DFT (r2SCAN) gives CrMoP₂ (P-6m2, no. 187) (no spin) a modulus of elasticity in shear of 142 GPa and a Young's modulus of 349 GPa.

r2SCAN+rVV10 predicts that Cu2(OH)3Cl (P21/m) has a modulus of elasticity in shear of 25 GPa and a Young's modulus of 63 GPa.

r2SCAN+D4 predicts that MoS2 (I-42d) has a modulus of elasticity in shear of 11 GPa and a Young's modulus of 27 GPa. Measurements on MoS2 (phase not stated) find a Young's modulus of 270 GPa (single and few-layer).

DFT (r2SCAN) predicts that Cu₅Co₃ (R-3m, no. 166) has a modulus of elasticity in shear of 73 GPa and a Young's modulus of 193 GPa.

DFT (PBEsol) predicts that LaThCo2Ni8 (P6/mmm) has a modulus of elasticity in shear of 69 GPa and a Young's modulus of 183 GPa.

DFT (r2SCAN) gives Al₆Fe₃MoSi₂ (P4/mmm, no. 123) a modulus of elasticity in shear of 121.2 GPa and a Young's modulus of 283 GPa.

r2SCAN+U+rVV10 predicts that LiCoRh2F12 (R-3) has a modulus of elasticity in shear of 27 GPa and a Young's modulus of 66 GPa.

DFT (r2SCAN) predicts that ZnCu₂O₄ (P2/c, no. 13) has a modulus of elasticity in shear of 33 GPa and a Young's modulus of 86 GPa.

DFT (r2SCAN) predicts that ordered CrMn₂Ge₀.₅Si₀.₅C (I-42m, no. 121) has a modulus of elasticity in shear of 53 GPa and a Young's modulus of 141 GPa.

r2SCAN+rVV10 gives MgLi₅SbTe₂ (P3m1, no. 156) a modulus of elasticity in shear of 23 GPa and a Young's modulus of 54 GPa.

DFT (r2SCAN) predicts that Ag4TeO5 (P-1) has a modulus of elasticity in shear of 15 GPa and a Young's modulus of 41 GPa.

r2SCAN+rVV10 predicts that In2GePo (I-42d) has a modulus of elasticity in shear of 18 GPa and a Young's modulus of 48 GPa.

DFT (r2SCAN) predicts that RhFeYGe₂ (P4/nmm, no. 129) has a modulus of elasticity in shear of 56 GPa and a Young's modulus of 147 GPa.

DFT (r2SCAN) gives FeMn₆ (R-3, no. 148) a modulus of elasticity in shear of 50 GPa and a Young's modulus of 125 GPa.

r2SCAN+D4 predicts that TeSe₂ (C2, no. 5) has a modulus of elasticity in shear of 12 GPa and a Young's modulus of 29 GPa.

DFT (PBEsol) predicts that HgAgCaNaAs₂ (P2₁/m, no. 11) has a modulus of elasticity in shear of 24 GPa and a Young's modulus of 63 GPa.

DFT (r2SCAN) predicts that Sr₃Ge₂O₇ (I4/mmm, no. 139) has a modulus of elasticity in shear of 96 GPa and a Young's modulus of 237 GPa.

DFT (r2SCAN) gives Mn3Fe3BAs2 (P-62m) a modulus of elasticity in shear of 95 GPa and a Young's modulus of 235 GPa.

DFT (r2SCAN) gives GaZn₂CuS₄ (I-4, no. 82) a modulus of elasticity in shear of 37 GPa and a Young's modulus of 97 GPa.

r2SCAN+rVV10 predicts that VFe₃S₄ (Cc, no. 9) has a modulus of elasticity in shear of 46 GPa and a Young's modulus of 117 GPa.

r2SCAN+rVV10 predicts that Sr₃Ge₁₀ (R-3m, no. 166) has a modulus of elasticity in shear of 40 GPa and a Young's modulus of 98 GPa.

r2SCAN+U predicts that Fe2O3 (Ia-3) has a modulus of elasticity in shear of 83 GPa and a Young's modulus of 219 GPa. When Fe2O3 (hematite, R-3c) is measured, the shear modulus is 91 GPa (298 K, isotropic average) and the Young's modulus is 200 GPa (approximate).

r2SCAN+rVV10 gives Mn₂Zn₅Ba₂As₂Te₄Se₂ (P-4m2, no. 115) a modulus of elasticity in shear of 25 GPa and a Young's modulus of 64 GPa.

DFT (r2SCAN) predicts that Co6NiPt (Fm-3m) has a modulus of elasticity in shear of 87 GPa and a Young's modulus of 230 GPa.